Simulation summary

HBO2 [R-3m] by r²SCAN+U -> density 3.30 g/cm³ [measured: HBO2 (cubic, P-43n): density = 2.487 g/cm³ (single crystal)]
PbCa$_{4}$Te$_{5}$ [No. 166] by r²SCAN+rVV10 -> density 5.14 g/cm³, energy above competing phases 10 meV/atom, cohesive energy 4.08 eV/atom
Sn$_{17}$Te$_{7}$S$_{24}$Cl$_{20}$ [No. 1] by r²SCAN+rVV10 -> density 3.77 g/cm³, energy above competing phases 27 meV/atom, cohesive energy 3.28 eV/atom
W$_{3}$V$_{2}$O$_{14}$ [No. 13] by r²SCAN+U -> density 5.60 g/cm³, energy above competing phases 38 meV/atom
ZrSc$_{2}$N$_{2}$Se [No. 164] by r2SCAN -> density 5.64 g/cm³, energy above competing phases 88 meV/atom, states at Fermi level 0.21 per eV per atom
CoFeO$_{4}$H$_{2}$ [No. 12] by r²SCAN+rVV10 -> density 4.54 g/cm³, energy above competing phases 63 meV/atom, cohesive energy 4.57 eV/atom
RuTa$_{2}$KTe$_{3}$ [No. 11] by vdW-DF3-opt2 -> density 7.95 g/cm³, energy above competing phases 5 meV/atom, states at Fermi level 0.31 per eV per atom
C15 Fe$_{2}$Zr [No. 227] by r2SCAN -> density 7.54 g/cm³, energy above competing phases -81 meV/atom, cohesive energy 5.20 eV/atom, states at Fermi level 0.60 per eV per atom [measured: density = 7614 kg/m³, or 7.614 g/cm³ (C15 Laves, polycrystal, theoretical density from lattice constant, XRD)]